DFT results

formula & system & theory & remark & result \\
\hline
amorphous In-Ga oxide (In:Ga = 1:5) & O atom (neighbours Ga at 1.83 Å (which has 4 O), Ga at 1.90 Å (5 O), Ga at 1.98 Å (6 O); 2.98 Å from the defect) at an O vacancy holding two H (charge +1; as H2; the missing O was bonded to 3 Ga; nearest metals Ga at 2.2 Å, Ga at 2.2 Å, Ga at 2.5 Å, In at 3.5 Å and Ga at 3.7 Å) & HSE06 on r2SCAN geometries & not checked against measurements; a learned potential made the glass; it may ionize in a larger cell; this form is never the stable one in HSE06 & ¹⁷O Fermi contact term -49.8 MHz; smallest-magnitude principal component of the oxygen-17 hyperfine interaction -43.9 MHz; ¹⁷O hyperfine tensor eigenvalue of second-largest magnitude -44.1 MHz; principal ¹⁷O hyperfine coupling constant of largest magnitude -61.5 MHz \\
bare TiN(100) & bis(ethylcyclopentadienyl)ruthenium adsorbed on a full inhibitor layer of butyltrihydroxysilane (bound by Si(nBu)(OH)3 → SiC4H11O3* + ½ H2; 5.6 per nm²), 1.78 nm² cell & transition-state theory on optB88-vdW//r2SCAN+rVV10 & not checked against measurements; its electronic state is in doubt; with estimated vibrations & log10 of the molecular desorption rate constant in s⁻¹ at 150 °C 11.7; log10 of the molecular desorption rate constant in s⁻¹ at 250 °C 13.0 \\